DFT results

When the (11-20) Br6 Cd1 Cs1 Sc1 surface (P312) (t_film = 14.0 Å) is calculated with r2SCAN, the electron affinity is 3.89 eV.